First-principles data

L12 Ni3Pt in Pm-3m | DFT (PBEsol) | volume: 12 Å³/atom